First-principles data

MVS run on Ag9Li in P4/m, No. 83 finished: density of states within about 0.2 eV of the Fermi level = 0.270 states/eV per atom
rSCAN run on ordered Sr0.5Ca0.5AuGa in P-3m1, No. 164 (remark: doubtful: the k-mesh, or the interpolation on it, may be too coarse) finished: density of states within about 0.2 eV of the Fermi level = 0.532 states/eV per atom
DFT-PBEsol run on MgTiCdGa in Pmmm, No. 47 finished: density of states within about 0.2 eV of the Fermi level = 0.478 states/eV per atom, mean Fermi velocity = 4.232 10⁵ m/s
DFT-r2SCAN run on Cu2Ag7 in P-31m, No. 162, under 6 GPa finished: density of states within about 0.2 eV of the Fermi level = 0.223 states/eV per atom
DFT (LDA) run on CeN in Fm-3m, +1% biaxial strain in the (111) plane, other dimensions held finished: density of states within about 0.2 eV of the Fermi level = 1.506 states/eV per atom, mean Fermi velocity = 1.893 10⁵ m/s
DFT-HSE06 run on EuMg5 in C2/m finished: density of states within about 0.2 eV of the Fermi level = 0.422 states/eV per atom, spin polarisation near the Fermi level = 12.67 %, largest spin moment on one atom = 7.148 μB, energy relative to the P6/mmm structure = 68.09 meV/atom
LAK run on Y3Se2 in R-3m, No. 166 finished: density of states within about 0.2 eV of the Fermi level = 0.779 states/eV per atom
PBEsol+SOC run on RuO2 in P42/mnm, No. 136, under +4.5% shear between [100] and [001] finished: density of states within about 0.2 eV of the Fermi level = 0.597 states/eV per atom
AM05 run on Au6PbBi in Pmm2, No. 25 finished: density of states within about 0.2 eV of the Fermi level = 0.314 states/eV per atom
AM05 run on MoRu2 in C2/m, No. 12, +3% uniaxial strain parallel to [100] finished: density of states within about 0.2 eV of the Fermi level = 0.840 states/eV per atom, energy relative to the unstrained cell = 16.19 meV/atom, uniaxial stress, positive in tension = 12.03 GPa
optB88-vdW run on WHfS4 in Cmm2 finished: density of states within about 0.2 eV of the Fermi level = 0.607 states/eV per atom
DFT-r2SCAN run on NiPd4In in Cmmm, No. 65, under 1.5 GPa finished: density of states within about 0.2 eV of the Fermi level = 0.656 states/eV per atom, spin polarisation near the Fermi level = -46.15 %, largest spin moment on one atom = 0.844 μB
DFT-r2SCAN run on Ti2TaAl in P4/mmm finished: density of states within about 0.2 eV of the Fermi level = 1.002 states/eV per atom, mean Fermi velocity = 3.441 10⁵ m/s
DFT-r2SCAN run on Ti3NbAl2 in P4/mmm, No. 123 finished: density of states within about 0.2 eV of the Fermi level = 0.754 states/eV per atom
DFT (LDA) run on C49 ZrSi2, under 20 GPa finished: density of states within about 0.2 eV of the Fermi level = 0.177 states/eV per atom
LAK run on ZrPdAgTl in F-43m finished: density of states within about 0.2 eV of the Fermi level = 0.349 states/eV per atom, mean Fermi velocity = 5.303 10⁵ m/s
DFT-r2SCAN run on VTi2Si2C5 in P3m1, No. 156, (11-20) plane strained biaxially by -1.5% finished: density of states within about 0.2 eV of the Fermi level = 0.374 states/eV per atom, spin polarisation near the Fermi level = 52.07 %, largest spin moment on one atom = 0.429 μB
DFT-r2SCAN run on Co3Ge2 in R-3m, No. 166 finished: density of states within about 0.2 eV of the Fermi level = 0.656 states/eV per atom, spin polarisation near the Fermi level = -56.68 %, largest spin moment on one atom = 0.616 μB
EV93 run on UFeSe3 in Cmcm, No. 63 finished: density of states within about 0.2 eV of the Fermi level = 1.104 states/eV per atom, spin polarisation near the Fermi level = 56.61 %, largest spin moment on one atom = 2.180 μB
LDA (VWN) run on Ru4Pd4Ni in I4/mmm, No. 139, +3% [001] uniaxial strain, lateral dimensions fixed finished: density of states within about 0.2 eV of the Fermi level = 1.534 states/eV per atom
DFT-r2SCAN run on TiTaCo3Ag in R3m, No. 160, at the lattice parameters of TiTaCo3Cu finished: density of states within about 0.2 eV of the Fermi level = 1.082 states/eV per atom
SOGGA run on Ag4In3 in I4/mmm, No. 139, under 5 GPa (remark: doubtful) finished: density of states within about 0.2 eV of the Fermi level = 0.263 states/eV per atom
TM run on Zr2HgAl in P4/mmm, No. 123 finished: density of states within about 0.2 eV of the Fermi level = 0.753 states/eV per atom, mean Fermi velocity = 3.858 10⁵ m/s
DFT (LDA) run on GeMoSe3Te in Pm, No. 6, at the lattice parameters of SnMoSe3Te finished: density of states within about 0.2 eV of the Fermi level = 0.500 states/eV per atom